Computed values

With r²SCAN, we obtain for Ta_Sc[0] in wolframite-type scandium tantalate (periodic cell with 24 atoms) a mean outward shift of the defect site's first shell of neighbours of -0.038 Å and a largest shift of a host atom of 0.078 Å.

With r²SCAN+D3(BJ), we obtain for a free-standing 2D crystal of monoclinic ordered InTe0.5Se0.5 (C2/m, No. 12) (N = 2 layers) an electron affinity of 3.97 eV.

Calculations on Bi_Te in cubic MnTe2 (manganese ditelluride) (Pa-3, No. 205) (Bi doping level: 6.25%) with PBE yield a lattice constant a of 6.709 Å, a mean distance from the doped site to its 3 nearest neighbours of 2.874 Å and a change in volume per atom of 1.372 %.

Calculations on rhombohedral HfHgO3 (R32, No. 155) with PBEsol yield a volume of 14.8 Å³/atom.

With LDA, we obtain for a fcc lanthanum(001) slab (5.1 Å thick film) a density of states within about 0.2 eV of the Fermi level of 2.337 states/eV per atom.

With HSE06@PBE, we obtain for orthorhombic TlGaAlP3 (Imm2, No. 44) a calculated band gap of 1.42 eV.

Calculations on I_Se (site 2 of 3) in trigonal ordered GaSe0.75S0.25 (P3m1, No. 156) (site fraction 1/12) with PBE+D3 (remark: doubtful: it includes the strain energy of another functional's geometry) yield a substitution energy of 1.00 eV.

With PBEsol, we obtain for B_C (site 2 of 2) in monoclinic Zr5Al2C3 (C2/m, No. 12) (site fraction 1/9) a substitution energy of 1.30 eV.